Computed values

Cd₂TeSe in P-4m2 / PBE / mean atomic volume: 33 Å3/atom
ZnGeN₂ in R-3m / PET-OMAD-S (machine-learned potential) / arithmetic mean of the Voigt and Reuss shear moduli: 102.4 GPa / polycrystalline Young's modulus (Hill): 264.7 GPa / C11: 454.9 GPa / C12: 124.1 GPa / C13: 80.89 GPa / C33: 432.4 GPa